NbW3Mo2 (Imma), (010) surface, 9.5 Å film / optB88-vdW / WF 4.42 eV
monoclinic ordered Sn0.5Ge6.5C (Cm, monoclinic), V_{Ge}⁰ defect (site 10 of 13), periodic cell with 48 atoms / HSE / N(E) within ~0.4 eV of E_F 0.118 states/eV per atom
tetragonal Cu2GePdSe4 (I-42m, tetragonal), Sb_{Se} defect, sublattice concentration 1/16 / DFT-LDA (remark: doubtful: it includes the strain energy of another functional's geometry) / energy of substitution 0.50 eV
orthorhombic ordered In0.2Ga0.8N (Imm2, orthorhombic), As_{N} defect (next to 2 Ga and 2 In), sublattice concentration 1/15 / r²SCAN / energy of substitution 2.61 eV
copper cobalt sulfide CuCoS2, thin (11-20)-oriented layer, roughly 12 angstroms thick, using the ordered phase's crystallographic axes / GGA-PBEsol / unit-cell parameter a 5.748 Å / b-axis lattice constant 6.790 Å / mean NN distance 2.139 Å / thickness between the outermost atoms 9.890 Å
monoclinic intermetallic RhPt2Pd8 (C2/m, monoclinic), (001) surface plane, 11.8 Å thin film / r2SCAN+SOC / N(E) within ~0.2 eV of E_F 1.805 states/eV per atom
cubic perovskite strontium metasilicate, Au_{Si} defect, sublattice concentration 1/8 / HSE (remark: doubtful: it includes the strain energy of another functional's geometry) / energy of substitution 11.36 eV
orthorhombic zirconium zinc nitride Zr3ZnN (Cmcm, orthorhombic), V_{Zr}⁰ defect (14-fold site), periodic cell with 30 atoms / r²SCAN (remark: doubtful: a label or description may not fit the structure that was computed) / avg. 1NN radial relaxation around the defect (+ outward, − inward) 0.083 Å
LaTa2N4 (Cmcm) / HSE / N(E) within ~0.4 eV of E_F 0.139 states/eV per atom
tetragonal InLaOSe2 (P4/nmm, tetragonal), (101) surface plane, 7.8 Å thin film / BLYP / VBM depth below vacuum 3.71 eV
monoclinic intermetallic VMo2 (P21/m, monoclinic), (010) surface plane, 10.9 Å thin film / r2SCAN+SOC (remark: doubtful: it includes the strain energy of another functional's geometry) / surface energy 3.03 J/m^2
rhombohedral intermetallic CoPt3Cu3 (R3m, rhombohedral), (11-20) surface plane, 4.0 Å thin film / DFT-LDA / N(E) within ~0.2 eV of E_F 1.479 states/eV per atom / spin polarization near the Fermi level -31.37 % / largest atomic spin magnetic moment 1.891 μ_B